Compound, Space group, Method, Remark, Result
Sr₃Cu₂AgAs₃, R32, DFT (r2SCAN), -, energy of formation -0.91 eV/atom
LaCl2I, R-3m, vdW-DF-cx, -, hole mass (harmonic mean over directions) 1.284 m_e; shear modulus (Hill average) 9.56 GPa; Young's modulus (Hill average) 25.53 GPa; elastic constant C11 65.58 GPa; elastic constant C12 49.45 GPa
HfTa3Nb2C6, P3m1, MACE-MPA-0 (machine-learned potential), without LO-TO splitting, top optical phonon 687 cm-1
Ca2CdIBr5, Cm, HSE06+D3(BJ), without LO-TO splitting, top optical phonon 242 cm-1